Calculated properties

## CsBiMgBr6 (space group P312)
r²SCAN+rVV10 results
modulus of rigidity: 4.9 GPa
elastic modulus: 13.3 GPa
Poisson's ratio ν: 0.35
density: 3.97 g/cm³
bulk modulus of elasticity: 13.3 GPa
universal anisotropy index A^U: 2.4

## Li2PdAl intermetallic (space group F-43m, No. 216)
DFT-r2SCAN results
reflectance at a wavelength of 450 nm: 70 %
reflectance at a wavelength of 550 nm: 83 %
reflectance at a wavelength of 633 nm: 87 %
reflectance at a wavelength of 650 nm: 88 %

## Li2MgSiS4 (space group Pmn21, No. 31)
DFT-r2SCAN results
electron effective mass me* along the a direction: 0.42 m0
electron m* (∥ b): 0.54 m0
me*[001]: 2.7 m0

## rubidium potassium ruthenium fluoride RbKRuF6 (space group P312, No. 149)
DFT-r2SCAN results
total magnetic moment per atom: 0.22 μB/atom

## Pd6GeAs2 (space group P-62m, No. 189)
DFT-r2SCAN results
interband imaginary permittivity ε″ at 0.5 eV: 34
interband imaginary permittivity ε″ at 0.75 eV: 42
interband imaginary permittivity ε″ at 1 eV: 33
interband imaginary permittivity ε″ at 1.25 eV: 29
interband imaginary permittivity ε″ at 1.5 eV: 27
interband imaginary permittivity ε″ at 2 eV: 27

## lanthanum bismuth oxide La4Bi2O9 (space group P1, No. 1)
r²SCAN shifted to the HSE06 gap results
long-wavelength refractive index: 2.01
optical dielectric constant: 4.05
n(589 nm): 2.07
optical birefringence (λ → ∞): 0.077
Δn(589 nm): 0.091
constringence: 23

## palladium platinum sulfide PdPt3S4 (space group P42/m, No. 84)
DFT-r2SCAN results
energy above the convex hull: 23 meV per atom
E_coh: 4.62 eV/atom
density: 9.92 g/cm³
SOC-corrected formation energy: -0.481 eV/atom

## cesium oxide CsO3 (space group P21/c, No. 14)
DFT-r2SCAN results
main component Vzz of the EFG tensor at Cs: -2.97 ×10²¹ V/m²
EFG asymmetry parameter η at the Cs site: 0.03
absolute value of the nuclear quadrupole coupling constant of cesium: 0.247 MHz
frequency of the uppermost Cs NQR line: 0.053 MHz